{"compound": "Au6In2Sb", "space_group": "C2/m", "method": "SevenNet-l3i5 (machine-learned potential)", "remark": "without LO-TO splitting", "highest zone-center phonon [cm⁻¹]": 141}
{"compound": "BaZn2Bi2", "space_group": "P-3m1", "method": "PET-OMAD-S (machine-learned potential)", "remark": "without LO-TO splitting", "highest zone-center phonon [cm⁻¹]": 140}
{"compound": "Al2HfN4Zn", "space_group": "I-42m, tetragonal", "method": "optPBE-vdW", "remark": "without LO-TO splitting", "highest zone-center phonon [cm⁻¹]": 732}
{"compound": "C2H4N4", "space_group": "P21/c, monoclinic", "system": "at 1.5 GPa", "method": "CHGNet 0.3.0+D3(BJ) (machine-learned potential)", "remark": "without LO-TO splitting", "highest zone-center phonon [cm⁻¹]": 3103}